First-principles data

- wurtzite GaN (#186), (Fe_Ga + N_i) complex, charge -1, spin 3/2, about Cs symmetry, nucleus: Ga with 4 N at 1.86 to 1.94 Å, 3.35 Å from the atom with the most spin, mean of 2 alike: DD-PBE0 on HSE06 geometries quadrupole coupling eQVzz/h of ⁶⁹Ga -14.5 MHz, net spin on the atom (in its Voronoi cell) 0.003 electrons